Simulation summary

1. monoclinic In2Ga5As2Sb5 (Cm), (100)-plane biaxial strain: +1%: PET-OMat-S (machine-learned potential) volume 30.3 Å³/atom
2. orthorhombic ordered LiTa0.5Nb0.5O3 (Pmm2): PBEsol volume 12.3 Å³/atom
3. MoPt2-type VNi2, -3% strain along [010], no Poisson relaxation: optB88-vdW density of states within about 0.2 eV of the Fermi level 0.829 states/eV per atom, mean Fermi velocity 3.535 10⁵ m/s
4. KYTi2O6 (P4/mmm), at 1.5 GPa: PBE change in volume -0.840 %
5. monoclinic ordered In0.5Al0.5P0.5As0.5 (Pm), +3% strain along [010], no Poisson relaxation: r2SCAN mean distance to the nearest neighbour 2.473 Å, shortest distance from P to its first shell of neighbours 2.385 Å, longest distance from P to its first shell of neighbours 2.591 Å
6. SnGeSi2O8 (Immm): PBE0@PBE computed smallest direct gap 5.145 eV
7. rhombohedral ordered In0.5Al0.5Sb0.5As0.5 (R3m): GLLB-SC computed smallest direct gap 0.412 eV
8. tetragonal K2PdF4 (I4/mmm): MACE-MPA-0 (machine-learned potential) (remark: without LO-TO splitting) highest zone-center phonon 448 cm-1
9. α-quartz SiO2 (P3121), -2% biaxial strain in the (0001) plane: PBE computed band gap 5.91 eV [expt.: unstrained SiO2 (quartz, P3121): band gap 9.0 eV (approximate)]
10. orthorhombic ordered Hf0.25Zr0.25Ti0.5O2 (Pmm2): PBEsol longest distance from O to its first shell of neighbours 2.179 Å
11. tetragonal BaAl2HfO6 (P4/mmm), at 6 GPa: PBE (remark: without LO-TO splitting) highest zone-center phonon 879 cm-1
12. monoclinic Sn2CSiO8 (C2): mBJ (remark: doubtful) hole mass (harmonic mean over directions) 8.617 m_e